DFT results

Within r²SCAN+U, Ce6PaO12 in R-3 is found to have a net magnetization of 0.26 μB/atom.
CePaSe4 in P4/mmm was studied in r²SCAN+rVV10, where its net magnetization equals 0.17 μB/atom.
Within r²SCAN+U, Cu2NiGeO4 in Fmm2 is found to have a net magnetization of 0.25 μB/atom.
RaFe2P2 in I4/mmm was studied in r2SCAN, where its net magnetization equals 0.00 μB/atom.
Within r²SCAN+U, monoclinic barium yttrium uranium oxide (Ba<sub>3</sub>YU<sub>2</sub>O<sub>9</sub>) in Cm is found to have a net magnetization of 0.00 μB/atom.
Within r2SCAN, Sr2RhIrO6 in C2/m is found to have a net magnetization of 0.20 μB/atom.
hexagonal tantalum iron boride (Ta<sub>7</sub>Fe<sub>3</sub>B<sub>8</sub>) in P6/mmm was studied in r2SCAN, where its net magnetization equals 0.11 μB/atom.
Within r²SCAN+U, trigonal thallium magnesium uranium bromide (TlMgUBr<sub>6</sub>) in P-31c is found to have a net magnetization of 0.33 μB/atom.
hexagonal yttrium iron indium germanide (Y<sub>3</sub>FeIn<sub>3</sub>Ge<sub>2</sub>) in P-62m was studied in r2SCAN, where its net magnetization equals 0.00 μB/atom.
MoPd6Zn in P4/mmm was studied in r2SCAN, where its net magnetization equals 0.00 μB/atom.
Within r²SCAN+U, triclinic Cr<sub>2</sub>MgO<sub>8</sub>P<sub>2</sub> in P-1 is found to have a net magnetization of 0.00 μB/atom.
Within r2SCAN, Na3PuO4 in Cmmm is found to have a net magnetization of 0.00 μB/atom.
hexagonal calcium manganese aluminum silicide (Ca<sub>3</sub>MnAl<sub>3</sub>Si<sub>2</sub>) in P-62m was studied in r2SCAN, where its net magnetization equals 0.40 μB/atom.
Within r²SCAN+U+rVV10, rhombohedral silver nickel chloride (Ag<sub>6</sub>NiCl<sub>12</sub>) in R-3 is found to have a net magnetization of 0.09 μB/atom.
Within r²SCAN+U, tetragonal nickel rhodium oxide (NiRhO<sub>4</sub>) in I4<sub>1</sub>md is found to have a net magnetization of 0.13 μB/atom.
monoclinic rubidium sodium neptunium telluride (Rb<sub>3</sub>NaNp<sub>2</sub>Te<sub>6</sub>) in C2/m was studied in r²SCAN+rVV10, where its net magnetization equals 0.00 μB/atom.
Within r2SCAN, orthorhombic strontium protactinium hydride (Sr<sub>2</sub>PaH<sub>8</sub>) in Immm is found to have a net magnetization of 0.09 μB/atom.
Within r2SCAN, rhombohedral scandium plutonium oxide (Sc<sub>6</sub>PuO<sub>12</sub>) in R-3 is found to have a net magnetization of 0.11 μB/atom.
Cu2CoSnS4 in I-42m was studied in r2SCAN, where its net magnetization equals 0.00 μB/atom.
Within r2SCAN, tetragonal intermetallic FeIr<sub>4</sub>ZnGa<sub>2</sub> in P4/mmm is found to have a net magnetization of 0.55 μB/atom.
tetragonal intermetallic MnFeRu<sub>2</sub> in P4/mmm was studied in r2SCAN, where its net magnetization equals 0.00 μB/atom.
tetragonal intermetallic Y<sub>4</sub>PtIn<sub>3</sub> in P4/mmm was studied in r2SCAN, where its net magnetization equals 0.00 μB/atom.
Within r2SCAN, monoclinic americium disulfide in P2<sub>1</sub>/c is found to have a net magnetization of 2.00 μB/atom.
Within r2SCAN, monoclinic manganese arsenide (Mn<sub>5</sub>As) in C2/m is found to have a net magnetization of 0.00 μB/atom.